Computed values

SnNiBr6 (P-31c)
functional: HSE
calculated minimum vertical gap between the valence and conduction bands: 2.96 eV
calculated energy gap including spin-orbit interaction: 2.87 eV

Dy5P4S(001) surface (I4/m)
functional: r²SCAN
surface formation energy: 0.82 J/m2

chalcopyrite ZnGeP2 (I-42d)
functional: r²SCAN
electronic contribution to the dielectric constant from r2SCAN: 10.55
experimental value: electronic permittivity = 10.07 (chalcopyrite)

Ti3CaO7 (Pnma)
functional: r²SCAN
shear modulus: 40 GPa
E-modulus: 94 GPa

In2CuAsS2 (I-4m2)
functional: r²SCAN
formation energy: -0.52 eV atom⁻¹

NbO(PO4) (Cc)
functional: r²SCAN
remark: without LO-TO splitting
highest Γ-point phonon frequency: 1157 cm⁻¹

ZrTe3 (P2_1/m)
functional: r²SCAN+D4
mass per unit volume: 6.58 g cm⁻³
electronic density of states at the Fermi level N(EF): 0.301 per eV per atom
experimental value: density = 6970 kg/m³

TiHf2N (P6_3/mmc)
functional: r²SCAN, from the Fermi surface
mean plasma frequency: 3.40 eV

Sc4O (Cmm2)
functional: r²SCAN
shear modulus: 45 GPa
E-modulus: 114 GPa

IrFe (P-6m2)
functional: r²SCAN+DMFT at 600 K with a fixed double counting
relative change in resistivity for a tenfold reduction in the assumed scattering rate: 39 %
electronic contribution to the thermal conductivity of the paramagnetic phase at 600 K (DMFT): 41.1 W/(m·K)

RbH2I3O9(100) surface (P1)
functional: r²SCAN+rVV10
surface formation energy: 0.34 J/m2

RhGa2Si2 (C2/m)
functional: r²SCAN
shear modulus: 41 GPa
E-modulus: 111 GPa